DFT results

* SrPdF4 (I4/mcm): DFT-r2SCAN (remark: By 300 K the gap moves by over half of itself, which is too much for a theory of second order) hole Fröhlich mass 6.1 m0, m_e* (Fröhlich model) 2.2 m0
* Ba3NiNb2O9 (P-3m1): r2SCAN+U ω_max 798 cm^-1, ω_LO,max at Γ 787 cm^-1, average phonon wavenumber 306 cm^-1, Debye temperature from the mean phonon frequency 587 K, width of the largest phonon bandgap 65 cm^-1, zero-point energy 56.9 meV/atom